First-principles data

r²SCAN+rVV10 run on hydroxylated m-HfO2(-111) slab with 2.3 singly coordinated and 2.3 bridge-bonded OH groups per nm² of surface, C atom (bonded to O and Cr; one of 5 alike) of intact adsorbed Cr(CO)6, adsorbed at an areal density of 0.76/nm² (remark: a bond of the surface opens) finished: C–O bond length = 1.16 Å, C–Cr bond length = 1.87 Å, z coordinate relative to the highest non-hydrogen atom of the slab without adsorbate = 2.2 Å